Simulation summary

crystal & space group & method & shear modulus [GPa] & Young's modulus [GPa] \\
\hline
cubic FeCo3 & Pm-3m, no. 221 & DFT (r2SCAN) & 68 & 182 \\
tetragonal Zn3P2S8 & P-4n2, no. 118 & r²SCAN+rVV10 & 23 & 59 \\
tetragonal Ta5W4 & I4/mmm, no. 139 & r²SCAN+rVV10 & 76 & 208 \\
rhombohedral Bi3InS6 & R3m, no. 160 & DFT (r2SCAN) & 10 & 27 \\
rhombohedral Er3Mn2Co7 & R-3m, no. 166 & DFT (r2SCAN) & 36 & 98 \\
orthorhombic Pt3In2Bi & Cmcm, no. 63 & r²SCAN+rVV10 & 38 & 104 \\
tetragonal γ-LiAlO2 & - & DFT (r2SCAN) & 55 & 139 \\
tetragonal LiNi4Al3 & P4/mmm, no. 123 & DFT (r2SCAN) & 69 & 176 \\
ZrIn15As16 & I-42m & r²SCAN+rVV10 & 21 & 56 \\
rhombohedral In3CrO6 & R-3, no. 148 & r²SCAN+U & 72 & 191 \\
ZrNbAs & Pnma & DFT (r2SCAN) & 93 & 235 \\
orthorhombic Fe2Ir & Cmcm, no. 63 & DFT (r2SCAN) & 104 & 269 \\
hexagonal La12Ni23Rh36Cu & P-6m2, no. 187 & DFT (r2SCAN) & 72 & 191 \\
orthorhombic LiCu2PS4 & Pmn2_1, no. 31 & DFT (r2SCAN) & 29 & 75 \\
orthorhombic Ca2Cu & Pnma, no. 62 & r²SCAN+rVV10 & 13 & 33 \\
tetragonal MnPt8 & I4/mmm, no. 139 & DFT (r2SCAN) & 84 & 226 \\
Sr2Mn(PO4)(P2O7) & P21/c & r²SCAN+U & 42 & 104 \\
orthorhombic LaPd3Pt2 & Cmmm, no. 65 & DFT (r2SCAN) & 59 & 158 \\
NdMgHg & P-62m & DFT (r2SCAN) & 26 & 67 \\
triclinic Mg14ZnFeSi8O32 & P-1, no. 2 & r²SCAN+U & 80 & 200 \\
Rb3Au3As2 & R-3m & DFT (r2SCAN) & 8 & 22 \\
rhombohedral GaGe2Sb & R3m, no. 160 & r²SCAN+rVV10 & 41 & 101 \\
TaNb4Se2S2 & C2/m & r²SCAN+rVV10 & 68 & 175 \\
cubic La3Ni6Si2 & Im-3m, no. 229 & DFT (r2SCAN) & 52 & 134 \\
hexagonal Sr2Mg12Pt7 & P-6, no. 174 & DFT (r2SCAN) & 28 & 75 \\
orthorhombic Ca3Cu3Ga8 & Immm, no. 71 & DFT (r2SCAN) & 54 & 130 \\
hexagonal HoIrSn & P-62m, no. 189 & DFT (r2SCAN) & 47 & 125 \\
tetragonal CuInSnS4 & I-4, no. 82 & DFT (r2SCAN) & 20 & 51 \\
orthorhombic Rh2B & Pnma, no. 62 & DFT (r2SCAN) & 58 & 160 \\
monoclinic LaCuTeSe & P2_1/c, no. 14 & r²SCAN+rVV10 & 32 & 82 \\
orthorhombic Y3CuSn2 & Pnma, no. 62 & r²SCAN+rVV10 & 44 & 108 \\
tetragonal Nb3B2 & P4/mbm, no. 127 & DFT-LDA & 183 & 446 \\